With r2SCAN+rVV10, we obtain for the band of the C-C stretch of CH bonded to two C and Ru (the 3rd highest in wavenumber of 4 such; one mode per cell) at the reacting site after the step RuCp2 → Ru(C5H5)* + C5H5* on Ru(0001), with a quarter layer of O in hcp hollows (2×2) (1.0 nm² cell) (remark: not checked against measurements; the product may have lower forms) an infrared intensity (per cell, field normal to the surface) of 6.6 km/mol.

With r2SCAN, we obtain for cobalt monoaluminide (Pm3̄m, No. 221) (under [110] uniaxial tensile stress) a Young's modulus (at small strain) of 355 GPa.

With HSE06-D3(BJ)//r2SCAN+rVV10, we obtain for the etch step (*N)SiF3 + Cl(g) → *N• + SiClF3(g) (Cl• breaking the last Si-N back bond, from the Si side; once the site has reacted with 2 HF) on amorphous Si3N4 with 4.3 F and 4.3 NH per nm² (initial bond lengths at one Si site: Si–F 1.57, 1.58, 1.58 Å, Si–N 1.67 Å, cell area 1.16 nm²) (remark: not checked against measurements; its edge-sharing tetrahedra may be unusually reactive; one patch of a glass that a learned potential made; one site of one small amorphous model; the product is barely a minimum; the surface is metastable, as it has a lower form; without the halogen atom's spin-orbit coupling) a reaction energy (from the separated reactants to the adsorbed products, before desorption) of 0.12 eV.

With HSE06 on r2SCAN geometries, we obtain for a Zn atom (bonded to 4 O; 3.22 Å from the defect) at an O vacancy holding one H (charge -1; as H on metal; the missing O was bonded to 3 Ga; nearest metals Ga at 1.6 Å, Ga at 1.7 Å, Ga at 2.2 Å, Zn at 3.3 Å and Ga at 3.5 Å) in amorphous GaZnO_x (Ga/Zn = 2/1) (remark: such values missed their lab check; a learned potential made the glass; metals trap two of the electrons) a quadrupole coupling C_Q of ⁶⁷Zn of 11.8 MHz.

With HISS + transition-state theory with r2SCAN prefactors, we obtain for interstitial H in amorphous In-Ga-Zn-O with an In:Ga:Zn atomic ratio of 1:1:2 (mean of the values at the individual sites) (remark: a learned potential made the glass; not checked against measurements; in r2SCAN it would probably ionise first at some sites) a log10 of the lowest-barrier hop's rate per second (charge -1, H moves among the metals, at 100 °C) of 1.7.

Calculations on an O atom (of a hydroxyl; neighbours Zn at 1.93 Å (which has 5 O), In at 2.08 Å (6 O); H at 0.996 Å; 1.0 Å from the defect) at interstitial H (charge +1; as a hydroxyl; nearest metals In at 2.6 Å, In at 2.6 Å, Zn at 2.7 Å, In at 2.8 Å and In at 3.3 Å) in a-InGaZnO (In:Ga:Zn = 10:1:1) with r2SCAN with half a core hole (remark: such values missed their lab check; a learned potential made the glass) yield a shift of the onset of the O K-edge absorption (relative to the same atom without the defect) of 2.28 eV and a shift of the centroid of the O K-edge absorption (relative to the same atom without the defect) of 2.05 eV.

With ωB97M-V/SMD//B3LYP-D4 with no outer waters and a literature proton hydration energy, we obtain for the aqueous half-reaction [Cu(C6H4O2)2]²⁻ + e⁻ ⇌ [Cu(C6H4O2)2]³⁻ (ligand, in any protonation state: catecholate) (remark: this method missed its lab check; the method's mean absolute error on like measurements is 0.49 V) a standard reduction potential vs SHE of -1.30 V.

Calculations on the reaction cyclo[CH(SiI2)CHCHCHCH]* → cyclo[CH(SiI)CHCHCHCH]* + I* on Si/Ti-terminated C54-TiSi2(131) (axes a < b < c) with r2SCAN+rVV10//rev-vdW-DF2 (remark: the same calculation in rev-vdW-DF2 missed its lab check) yield an activation barrier from the adsorbed reactant of 0.21 eV.